Simulation summary

Within HSE, Se on the P site (site 1 of 6) in triclinic In$_{4}$Al$_{3}$P$_{6}$Sb (space group P1, triclinic) (on 1 of 12 sublattice sites) (remark: doubtful: it includes the strain energy of another functional's geometry) is found to have a ΔE$_{sub}$ of 0.66 eV.
trigonal BaLaAu$_{2}$Sn$_{2}$(11$\bar{2}$0) surface (space group P$\bar{3}$m1, trigonal) (slab thickness = 4.8 Å) was studied in PET-OMat-S (machine-learned potential), where its γ$_{surf}$ equals 0.66 J/m².
Within r²SCAN, the (001) surface of GaTaO4 (space group C2/m) (6.4 Å film) is found to have a calculated minimum direct band gap of 4.756 eV.
rhombohedral Sc$_{4}$Ir$_{3}$(0001) surface (space group R$\bar{3}$m, rhombohedral) (slab thickness = 21.9 Å) was studied in r²SCAN, where its average nearest-neighbour interatomic distance equals 2.728 angstrom, its film thickness t from the outermost nuclear positions equals 20.12 angstrom and its smallest interatomic separation equals 2.680 angstrom.
The (100) surface of Mg2C3 (space group Pnnm) (10.5 Å film) was studied in LDA, where its valence band maximum below the vacuum level equals 4.69 eV.
Within r²SCAN, Fe on the Cu site in chalcopyrite CuGaTe$_{2}$ (on 1 of 8 sublattice sites) is found to have a ΔE$_{sub}$ of 0.82 eV.
rhombohedral CdZn$_{3}$Se$_{2}$Te$_{2}$(11$\bar{2}$0) surface (space group R3m, rhombohedral) (slab thickness = 10.5 Å) was studied in GGA-PBEsol, where its valence band maximum below the vacuum level equals 5.38 eV.
Zn on the In site (site 1 of 2) in tetragonal In$_{3}$AlAs$_{4}$ (space group P$\bar{4}$m2, tetragonal) (on 1 of 12 sublattice sites) was studied in HSE, where its calculated maximum gap around the Fermi energy equals 0.907 eV and its calculated electronic gap between occupied and empty levels equals 0.000 eV.
tetragonal WIr$_{5}$Al$_{4}$(110) surface (space group P4/mmm, tetragonal) (slab thickness = 6.2 Å) was studied in HSE, where its N(E) within ~0.2 eV of E$_{F}$ equals 0.432 states/eV per atom.
Within rMS-RPBEl, Cd substituting for Sb (site 2 of 2) in CaSb (space group P-62m) (1 in 18) (remark: doubtful: it includes the strain energy of another functional's geometry) is found to have a ΔE$_{sub}$ of 0.94 eV.
Within GGA-PBEsol, rhombohedral ScIr$_{2}$Ga$_{4}$ (space group R$\bar{3}$m, rhombohedral) is found to have a calculated band-gap energy of 0.00 eV.
Within HSE, a (111)-cut slab of Ti$_{6}$In$_{2}$N (thickness ≈ 10 Å, indices referred to the ordered cell, Al substituted for the outermost In) is found to have a net spin moment of 0.46 Bohr magnetons per atom.